Calculated properties

At the DFT (PBEsol) level, a single C atom adsorbed on Pd(111) shows a shortest adatom–Pd bond length at the saddle point of the hop with the lowest activation energy of 1.81 Å, a saddle-point height over the outermost atom of the clean surface, lowest-energy hopping path of 0.78 Å, a q_Bader at the saddle point of the easiest hop of -0.25 e and an absolute Hirshfeld spin moment of the adatom at the saddle point of the easiest hop of 0.00 Bohr magnetons.
According to r²SCAN+rVV10, a single Mo adatom on one layer of pseudomorphic Pd on Ru(0001) (remark: functionals disagree on its spin; the added element's arrangement is assumed) has an adatom–Pd bond length (shortest) at the most stable site of 2.59 Å, an adsorption height at the most stable site, measured from the clean surface's topmost atom of 2.05 Å, a Bader partial charge at the energetically preferred site of 0.63 e, an absolute Hirshfeld spin moment of the adatom at its most stable site of 3.78 Bohr magnetons and an energy in the hcp hollow less that in the fcc hollow of -0.012 eV.